Mo2P in Pnnm, (100) surface
functional: r²SCAN
E_surf: 2.09 J/m²

Li2TbYTe4 in P2/m, (001) surface
functional: r2SCAN+rVV10
E_surf: 0.50 J/m²